Within r2SCAN+rVV10, one CO molecule in densified amorphous SiO2 (at one cell's lowest site, centred 2.78 Å from the nearest atom of the undisturbed glass, closest contact C to O 2.68 Å, at rest) (remark: the glass is a bond-switching model) is found to have a harmonic wavenumber of the guest with the glass held still (highest mode) of 2180 cm-1, a harmonic wavenumber of the guest with the glass held still (2nd highest mode) of 270 cm-1, a harmonic wavenumber of the guest with the glass held still (3rd highest mode) of 170 cm-1, a harmonic wavenumber of the guest with the glass held still (4th highest mode) of 150 cm-1, a harmonic wavenumber of the guest with the glass held still (5th highest mode) of 130 cm-1 and a harmonic wavenumber of the guest with the glass held still (6th highest mode) of 90 cm-1.
Within r2SCAN+rVV10, one N2 molecule in porous carbon-doped oxide (SiCOH) with a methyl-to-silicon ratio of 2:3 (Si₂₇C₁₈O₄₅H₅₄ supercell) (at rest in the lowest-energy site of one cell, centered 2.7 Å from the nearest atom of the pristine glass, shortest contact N–H 2.78 Å) (remark: the glass is a bond-switching model) is found to have a harmonic wavenumber of the guest with the glass held still (highest mode) of 2490 cm-1, a harmonic wavenumber of the guest with the glass held still (2nd highest mode) of 100 cm-1, a harmonic wavenumber of the guest with the glass held still (3rd highest mode) of 80 cm-1, a harmonic wavenumber of the guest with the glass held still (4th highest mode) of 70 cm-1 and a harmonic wavenumber of the guest with the glass held still (5th highest mode) of 50 cm-1.